## EuBe3O4 [P-62c]
DFT-r2SCAN results
m_e*: 0.61 m_0

## ErWB₄ [Pbam, #55]
DFT-r2SCAN results
m_e*: 0.51 m_0

## TmHO [F4̄3m, #216]
DFT-r2SCAN results
m_e*: 0.63 m_0

## Nd3CuSiS7 [P63]
DFT-r2SCAN results
m_e*: 0.84 m_0

## YCuTeS [P21/c]
DFT-r2SCAN results
m_e*: 0.49 m_0

## allochalcoselite (PbCu₆O₂(SeO₃)₂Cl₅)
r²SCAN+rVV10 results
m_e*: 5.70 m_0

## LaAg₂InF₈ [P2/m, #10]
DFT-r2SCAN results
m_e*: 0.55 m_0

## Cs3HSe2O8 [C2/m]
DFT-r2SCAN results
m_e*: 0.58 m_0